DFT results

Q: What does r2SCAN meta-GGA give for Ba2ZrTiO6 (Fm-3m)?
A: The volume is 13.9 Å³ per atom.

Task: estimate the PBE+D3(BJ) result for AlBNP (P-6m2).
Answer: formation energy -0.46 eV per atom

Q: What does rev-vdW-DF2 give for WReS4 (P-6m2) (at 2 GPa)?
A: The change in volume is -4.133 %.

Task: estimate the DFT-LDA result for Pt4InGa (P-6m2) (on the lattice of Ni4InGa).
Answer: density of states within about 0.2 eV of the Fermi level 0.252 states/eV per atom